Task: estimate the PW6B95-D3(BJ)//ωB97X-D3(BJ) result for gas-phase abstraction from ScBr3 by SiH3 to form ScBr2 and SiH3Br (remark: the same calculation in ωB97M-V missed its lab check on transition metals' reaction enthalpies).
Answer: reaction enthalpy at 298 K 37.8 kJ/mol

Task: estimate the rev-vdW-DF2//r2SCAN+rVV10 result for the reaction Al* + TMEDA(g) → Al(TMEDA)* (TMEDA = tetramethylethylenediamine) at a top Al atom (originally bonded to 3 O and 3 F) on α-Al2O3(0001) slab with a fluorinated surface holding 15.3 F per nm² (surface area of 1.37 nm² per cell) (remark: not checked against measurements; a state may be metastable).
Answer: reaction energy of the ligand's uptake -0.45 eV

Q: What does ωB97M-V//ωB97X-D3(BJ) (ωB97X-V for some structures) give for the gas-phase reaction MoOCl4 + Si(OH)(OSiH3)3 → Mo(OSi(OSiH3)3)(OH)Cl4 (second reactant: a molecular model of a lone silanol; surface modeled: silica)?
A: The Eckart tunneling factor at the highest transition state (100 °C) is 2.7, the Eckart tunneling factor at the highest transition state (200 °C) is 1.8, the Eckart tunneling factor at the highest transition state (300 °C) is 1.5 and the Eckart tunneling factor at the highest transition state (400 °C) is 1.3.

Task: estimate the r²SCAN result for the 102 O atoms in a-InGaZnO (In:Ga:Zn = 2:3:1) (undefected host, quenched structure no. 1) (remark: not checked against measurements; a learned potential made the glass).
Answer: standard deviation over atoms of the initial-state O 1s shift 0.42 eV, lowest initial-state O 1s binding-energy shift (relative to their mean) -1.03 eV and highest initial-state O 1s binding-energy shift (relative to their mean) 1.22 eV

Task: estimate the LDA result for TiO2 (anatase, 8 f.u.) with Sc on 2 of the Ti sites and Cl on 2 of the O sites (stress-free P1 cell, most stable atomic arrangement found, axes from the ideal anatase lattice (a ≤ b), evaluated for a single domain at 0 K with strain clamped) (remark: the same calculation in r2SCAN+rVV10 missed its lab check).
Answer: mean static permittivity 25.5, static permittivity along a 32.2, static permittivity along b 33.4 and static permittivity along c 10.9

Q: What does r²SCAN give for a substitutional Ti impurity at the B site (Ti_B) in boron nitride [No. 216] (in the q = +1 charge state) (remark: such values missed their lab check, which had only other elements)?
A: The initial-state B 1s binding-energy shift from the perfect crystal (mean over 11 atoms 2.6 Å from the defect's centre) is 0.82 eV.

Q: What does ωB97M-V//ωB97X-D3(BJ) give for the gas-phase dissociation borazine⁺ → H5B3N3 (SMILES [B]1NBNBN1) + H⁺ (remark: not checked against measurements)?
A: The dissociation energy at 0 K is 8.17 eV.

Q: What does r2SCAN-D4//ωB97X-D3(BJ) give for the gas-phase dissociative ionization e⁻ + BMe3 → BMe2⁺ + CH3 + 2 e⁻ (remark: not checked against measurements)?
A: The thermochemical threshold energy at 0 K is 10.18 eV.